formula & symmetry & method & result \\
\hline
As2 Hf1 Ti3 & I4mm, tetragonal & r2SCAN meta-GGA & D(EF) with spin-orbit interaction 0.50 per eV per atom \\
Mn5 Ta1 V4 & P4/mmm, tetragonal & r2SCAN meta-GGA & D(EF) with spin-orbit interaction 0.52 per eV per atom; atomisation energy per atom including spin-orbit effects 4.40 eV per atom \\
Pd2 Pt1 Y8 & C2/m, monoclinic & r2SCAN meta-GGA & D(EF) with spin-orbit interaction 0.89 per eV per atom \\
Ge1 Te2 & Ibam, orthorhombic & r2SCAN+rVV10 & D(EF) with spin-orbit interaction 0.10 per eV per atom \\